First-principles data

With r2SCAN+rVV10//rev-vdW-DF2, we obtain for HCOOH* → HCOO* + H* on Mo(110) precovered with 7.1 F/nm² (in-plane cell area 1.12 nm²) (remark: not checked against measurements; the layer rearranges into a higher form than its reference, and a lower one may exist) a reaction energy (each species adsorbed separately) of -0.91 eV.

Calculations on the gas-phase EI fragmentation TaCl5(PH3) + e⁻ → [TaCl4(PH3)]⁺ + Cl + 2e⁻ with r2SCAN-D4//ωB97X-D3(BJ) (remark: not checked against measurements) yield a thermochemical threshold energy at 0 K of 10.46 eV.

With transition-state theory on r2SCAN+rVV10, we obtain for the reaction Hf-O + NH3 → Hf-NH2 + H-O of one molecule with one Hf-O bond in a-HfSiO4 (at one 1.97 Å bond selected for low transition-state and product energies, attacked Hf coordinated by 6 O, leaving O by 2 Hf, Hf–O–Hf angle 107°) (remark: not checked against measurements; a learned potential made the glass; other bonds change too; the search is unsure in glasses with a metal; includes the molecule's move from another atom, where it may react more easily; the attacked bond doesn't fully break; no tunnelling or back reaction) a log10 of the rate constant in s⁻¹ (once the molecule is beside the bond, 400 °C) of 0.3 and a log10 of the rate constant in s⁻¹ (once the molecule is beside the bond, 900 °C) of 5.7.

Calculations on the reaction SnH2* → Sn* + H2(g) (elimination from an adsorbed fragment; the group's H leaves with one of its own H atoms) bridging neighbouring atoms of two dimers in one row (Si and Si) on otherwise H-covered Si(001)-2×1 (2.36 nm² cell) with HSE06-D3(BJ)//r2SCAN+rVV10 (remark: not checked against measurements) yield a reaction energy (to the separated products) of 0.24 eV and a reaction energy (to the adsorbed products, before desorption) of 0.50 eV.

Calculations on the complexation equilibrium [TiF(H2O)5]²⁺ + F⁻ ⇌ [TiF2(H2O)4]⁺ + H2O in water with ωB97M-V/C-PCM//B3LYP-D4 with no outer waters (remark: the same calculation in ωB97M-V/SMD missed its lab check) yield a log10 of the binding constant at 25 °C of 26.5.

With ωB97M-V/SMD//B3LYP-D4 with no outer waters, we obtain for the aqueous conversion of [WO2(C2H4NO2)(OH)2]⁻ (distorted octahedral, singlet, ligand bound by 1 amine N and 1 carboxyl O) to [WO3(C2H4NO2)]⁻ (trigonal bipyramidal, singlet, ligand bound by 1 amine N and 1 carboxyl O) (balanced by liquid water; ligand, in any protonation state: glycinate) (remark: not checked against measurements) a standard Gibbs energy change at 25 °C of 19.0 kJ/mol.

With optB88-vdW//rev-vdW-DF2, we obtain for the reaction C6H6* → CHCHCHCHCHCH* on Al-terminated γ-TiAl(110) (remark: not checked against measurements) a reaction energy (each species adsorbed separately) of 0.57 eV.

Calculations on substitutional selenium on the oxygen site in InGaZnO4 (P2/m) (Ga and Zn ordered in rows, charge +3, spin 1/2, on the O site with 1 Ga and 3 In at a mean 2.15 Å, about C1 symmetry, nucleus: In with 6 O at 2.14 to 2.22 Å, 4.19 Å from the atom with the most spin) with hybrid DFT (HSE06) (remark: this charge is never the stable one; the isotropic part lacks core polarization) yield an isotropic ¹¹⁵In hyperfine coupling a of 39.8 MHz and an axial ¹¹⁵In hyperfine coupling b (A∥ = a + 2b) of 7.85 MHz.